First-principles data

Rb2NaLiSr4I12 (C2/m) / r2SCAN+rVV10 / density: 3.75 g/cm³ / energy above competing phases: 43 meV/atom / cohesive energy: 3.25 eV/atom
TaMnFeSi (F-43m) / r2SCAN / formation energy: -0.31 eV/atom
AgPt3F18 (R-3) / r2SCAN (remark: the magnetic order is undecided) / magnetic moment: 0.23 μB/atom
SrCdHf2O6 (P42/nmc) / HSE06 / calculated band gap: 4.79 eV
LuSc2SbO7 (Cmcm) / r2SCAN / shear modulus: 108 GPa / Young's modulus: 271 GPa
Cd2ZnTe3 (Cc), Na_Cd / derived from HSE06 and from a hydrogen-like model (on r2SCAN+rVV10's band mass) / distance of the dopant's acceptor level from the nearer band edge: 0.05 eV
Ru4GeSi3 (R3) / DD-r2SCANH with spin-orbit coupling / excess of the least direct gap over the band gap by DD-r2SCANH: 0.12 eV
Rb2PbS3 (C2/m) / r2SCAN / calculated least direct gap: 1.70 eV